Calculated properties

When the second intermediate in the aqueous cleavage of the Si-N bond of SiF-NH at a corner of the cage Si4(NH)6, whose other corners bear H (a cluster model of silicon nitride) by HF2⁻ (3 further explicit waters, etchant at 1 mol/L, associative path; at this point: adduct) is calculated with ωB97M-V/SMD//B3LYP-D4, the Wiberg bond order between the central Si and the leaving N is 0.40, the IAO partial charge of the central Si is 1.85 e and the net atomic charge of the leaving N from IAO population analysis is -0.97 e. We ran ωB97M-V/SMD//B3LYP-D4 on the first intermediate in the aqueous cleavage of the Si-N bond of Si(SiH3)(NH2)2-NHSiH3 (a cluster model of silicon-rich nitride) by water (3 further explicit waters, in pure water, associative path; at this point: adduct) and found that its Wiberg bond order between the central Si and the leaving N is 0.76, its IAO partial charge of the central Si is 1.39 e, its net atomic charge of the leaving N from IAO population analysis is -1.17 e and its WBI(Si–O, new bond) is 0.55.